{"compound": "gas-phase protolysis ZnCl2 + HN(CH3)2 → Zn(N(CH3)2)Cl + HCl", "method": "r2SCAN-D4//ωB97X-D3(BJ)", "heat of reaction ΔH at 298 K [kJ/mol]": 111.0}
{"compound": "B2 NiAl", "space_group": "Pm-3m", "system": "Fe on Ni's site", "method": "DFT-PBEsol", "remark": "not checked against measurements", "V_rel [Å³]": -0.6, "m_loc (solute) [μB]": 0.0, "change in total magnetic moment due to the defect [μB]": 0.0, "strain derivative of the formation energy under tensile biaxial strain in the (001) plane [meV/%]": 5, "strain derivative of the defect formation energy under uniaxial tension along [100] [meV/%]": 1}
{"compound": "atomic Cl adsorbed on fluorinated monoclinic HfO2(-111), with 18.3 F per nm²", "system": "coverage of 0.76 nm⁻²", "method": "RPBE-D3//r2SCAN+rVV10", "remark": "not checked against measurements; the surface is metastable, as it has a lower form; a bond of the surface opens", "adsorption energy, negative when adsorption is favourable [eV]": -0.16, "E(adsorbate/surface) − E(surface) − ½E(Cl2) [eV]": 1.13}
{"compound": "Si DB with Si_2O backbonding near the HfO2/Si(001) interface", "system": "0.4 Å into the Si from interface 1, the upper (001) face of Si against HfO2, total charge 0, reaction: Si• + H2O → Si-OH + H", "method": "LC-ωPBE", "remark": "one path at one site in one model; the released atom ends up bonded, not free; an end point may not be fully relaxed; more than one step, with one saddle converged; the path dips below its start; not checked against measurements", "barrier for the forward reaction [eV]": 0.71}
{"compound": "free-standing (111) slab of polar orthorhombic (Pca21) Hf0.5Zr0.5O2 with 2 cation layers", "system": "clean slab, c as the polar axis, Hf layers alternating with Zr layers", "method": "HSE06 on r2SCAN+rVV10 geometries", "remark": "not checked against measurements", "E(parent bulk) − E(monoclinic P21/c bulk) [meV per cation]": 66.5, "vacuum-level shift on going from the negatively to the positively polarised face [eV]": -0.81}
{"compound": "dissociative electron capture by BrCl yielding Br⁻ + Cl in the gas phase", "method": "r2SCAN-D4//ωB97X-D3(BJ)", "remark": "not checked against measurements", "0 K thermochemical limit for the reaction [eV]": -1.09}
{"compound": "amorphous Ga2O3", "system": "O atom (bonded to 4 Ga; 2.20 Å from the defect) at an O vacancy holding one H (charge -1; as H on metal; the missing O was bonded to 3 Ga; nearest metals Ga at 1.8 Å, Ga at 1.9 Å, Ga at 2.4 Å, Ga at 3.3 Å and Ga at 3.6 Å)", "method": "DFT (r2SCAN)", "remark": "such values missed their lab check; a learned potential made the glass; metals trap two of the electrons, and in HSE06 such forms are almost never as stable as charge +1", "¹⁷O quadrupolar coupling constant C_Q [MHz]": 2.89, "ηQ": 0.55}
{"compound": "4H-CSi", "system": "point defect Ir_Si, minimum-energy configuration at every charge state", "method": "DD-r2SCAN", "remark": "not checked against measurements", "relaxation volume (charge state -1, electron reservoir at the VBM) [Å³]": 7.0, "relaxation volume for q = -1, EF at the CBM [Å³]": 6.6, "biaxial strain coefficient of the formation energy ((001) plane, tensile strain positive) in charge state -1, Fermi energy at the valence-band maximum [meV/%]": -124, "strain derivative of the defect formation energy for uniaxial stress along [100] (tensile strain positive), charge state -1, EF at the VBM, minimum over defect orientations [meV/%]": -67, "max. dE_f/dε over orientations (uniaxial stress ∥ [100], tensile ε > 0, q = -1, EF = E_VBM) [meV/%]": -41}
{"compound": "am-SiO2 with a surface OH concentration of 4.1 per nm²", "system": "C atom (in C4H10O2Si; bonded to 2 H, O and C; one of 2 alike) of the adsorbed product of the step O-H* + O-Si(OEt)3* → (O)2Si(OEt)2* + EtOH (earlier: Si(OEt)4 binds at O-H and loses OEt as EtOH), surface coverage 0.69 nm⁻²", "method": "r2SCAN+rVV10", "remark": "one small patch, and a learned potential made the glass; the surface is metastable, as it has a lower form; the product may have lower forms", "bond length d(C-H) [Å]": 1.09, "bond length d(C-O) [Å]": 1.45, "carbon–carbon bond length [Å]": 1.51, "vertical distance above the highest heavy atom of the adsorbate-free surface [Å]": 1.8}
{"compound": "splitting of SiH2OH* into co-products SiH2* and OH* on the (110) face of molybdenum", "method": "r2SCAN+rVV10//rev-vdW-DF2", "remark": "the same calculation in rev-vdW-DF2 missed its lab check", "energy barrier for the surface reaction from the adsorbed initial state [eV]": 0.57}
{"compound": "tetragonal Al3V", "space_group": "I4/mmm", "system": "V-rich by 0.2 at.%, D0_22 phase", "method": "PBEsol + dilute-defect thermodynamics", "remark": "the same calculation in r2SCAN missed its lab check on diffusion in compounds; a lower path may exist", "Q_eff (Al interstitial, ∥ c, 300 °C), formation plus migration [eV]": 6.30, "c-axis effective activation energy for diffusion mediated by V interstitials at 300 °C, E_f + Em [eV]": 5.92}
{"compound": "pristine Ru(0001) against a methylated amorphous SiO2 model of SiOCH bearing 2.8 Si-CH3 and 1.4 OH groups per nm²", "system": "initial uptake of bis(ethylcyclopentadienyl)ruthenium after the inhibitor acetic acid (100 Pa; a layer with a one-molecule gap in each cell wherever it stays, which leaves SiOCH with none), 10 Pa precursor partial pressure", "method": "transition-state theory on r2SCAN+rVV10 (no better than guessing on published processes)", "remark": "this method missed its lab check on sticking probabilities; first steps on ideal surfaces, not a film's selectivity; one patch of a glass that a learned potential made; the slab may have a lower form; this approach missed its lab check on selectivity; uptake on Ru(0001) is rough; uptake on SiOCH may be too high", "log10 of the Ru(0001)/SiOCH uptake rate ratio at 250 °C": 11.0, "log10 of the Ru(0001)/SiOCH uptake rate ratio at 350 °C": 8.4}
{"compound": "hydrogenated silicon nitride glass (SiN:H, H atomic fraction 20%) represented by Si44N62H26", "system": "reaction Si-H + HBr → Si-Br + H2 of one molecule with one Si-H bond, a single 1.48 Å bond taken as typical, Si under attack has 1 Si–H and 3 Si–N bonds, leaving H is bonded to 1 Si", "method": "r2SCAN+rVV10", "remark": "not checked against measurements; the glass is a bond-switching model", "energy of the pre-reaction complex relative to the gas-phase molecule and the bare glass [eV]": 0.38}
{"compound": "clean W(110)", "system": "reaction C4H9* + H2 → C4H10 + H* at a full inhibitor layer of butanethiol (bound by BuSH → C4H9* + S* + ½ H2; 2.7 per nm²), 1.48 nm² periodic slab, gas held at 10 Pa", "method": "transition-state theory on rev-vdW-DF2//r2SCAN+rVV10", "remark": "r2SCAN+rVV10 missed its lab check on layers' densities and losses; a higher saddle may lie on the way", "Arrhenius activation energy of the reaction from the adsorbed state at 250 °C [eV]": 0.15, "log10 k_fwd (k_fwd in s⁻¹, adsorbed reactant) at 250 °C": 8.7, "log10 of the reverse rate constant in s⁻¹ at 250 °C": 4.1, "log10 of the reaction probability at 250 °C": -3.5}
{"compound": "GaN", "system": "point defect Pt_Ga, charge 0, spin 3/2, about C3v symmetry, nucleus: Ga with 4 N at 1.93 to 1.95 Å, 3.21 Å from the atom with the most spin, mean of 6 alike", "method": "hybrid DFT (HSE06)", "remark": "the isotropic part lacks core polarization", "A_iso(⁶⁹Ga) [MHz]": -4.77, "⁶⁹Ga anisotropic hyperfine parameter b (A∥ = a + 2b) [MHz]": -0.67}
{"compound": "Ru(0001), with a quarter layer of O in hcp hollows (2×2)", "system": "Si atom (bonded to 2 Cl, and to O and Ru of the surface) of intact adsorbed SiCl2, coverage 0.99 per nm²", "method": "r2SCAN ΔSCF on r2SCAN+rVV10 geometries", "remark": "not checked against measurements; a bond of the surface opens", "ΔBE(Si 2p3/2) vs. Si bonded to 2 Cl in gas-phase SiCl2, after adding the work function Φ of the adsorbate-free surface [eV]": -3.19, "Si 2p3/2 BE shift due to initial-state effects, relative to Si with bonds to 2 Cl in SiCl2 vapor, with the adsorbate-free surface's WF added [eV]": 0.03, "Si 2p3/2 binding-energy shift due to final-state effects, relative to silicon bonded to 2 chlorine atoms in gaseous SiCl2, after adding the work function of the surface without adsorbates [eV]": -3.22}